Simulation summary

1. MnV6Ge in Pm-3: r²SCAN maximum atomic magnetic moment μ_max 2.31 Bohr magnetons, net magnetization 0.01 T, absolute spin polarisation at the Fermi level 2 %, energy gain of the FM state over the most stable alternative spin configuration 85 meV per magnetic atom
2. InMg2SbN4 in Pc: r²SCAN volume per atom 14.0 Å3/atom